Simulation summary

gaseous Ru(acac)2(cod)⁻, doublet, anion of: bis(acetylacetonato)(1,5-cyclooctadiene)ruthenium
functional: ωB97X-D3(BJ)
Hirshfeld partial charge on ruthenium: 0.52 e
Hirshfeld charge on each acetylacetonato ligand: -0.50 e
Hirshfeld group charge of the cycloocta-1,5-diene ligand: -0.53 e
integrated spin density on the Ru atom (Hirshfeld partitioning): 0.89
Hirshfeld spin population on each acetylacetonato ligand: 0.06
Hirshfeld spin population on the 1,5-cyclooctadiene ligand: -0.02